Task: estimate the r²SCAN on HSE06 geometries result for a substitutional Tc impurity at the Zr site in monoclinic O2Zr (charge 0, spin 3/2, about C1 symmetry, nucleus: Zr with 7 O at 2.06 to 2.29 Å, 3.36 Å from the atom with the most spin) (remark: hardly checked against measurements for such a metal; the isotropic part lacks core polarization; in a test radical the isotropic part was over 25% off the all-electron value).
Answer: ⁹¹Zr anisotropic hyperfine coupling constant b (A∥ = a + 2b) -0.47 MHz

Q: What does PBEsol on HSE06 geometries give for a substitutional W impurity at the Hf site paired with a substitutional Al impurity at the Hf site in HfO4Zr in Pc (polar orthorhombic phase, Hf and Zr in alternate (001) planes, charge -1, spin 1, about C1 symmetry, nucleus: Zr with 7 O at 2.09 to 2.29 Å, 3.38 Å from the atom with the most spin) (remark: hardly checked against measurements for such a metal; the isotropic part lacks core polarization)?
A: The ⁹¹Zr anisotropic hyperfine coupling constant b (A∥ = a + 2b) is -0.61 MHz.